Computed values

low-density a-InGaZnO₄ (ρ = 4.75 g/cm³), Ga atom (bonded to 4 O; 3.83 Å from the defect) at interstitial H (charge -1; as H on metal; nearest metals In at 1.7 Å, Zn at 2.8 Å, Ga at 3.6 Å and Ga at 3.8 Å)
functional: HSE06 on r2SCAN geometries
remark: such values missed their lab check; a learned potential made the glass; usually not the lowest form at this charge
⁷¹Ga quadrupole coupling C_Q (eQV_zz/h): -10.2 MHz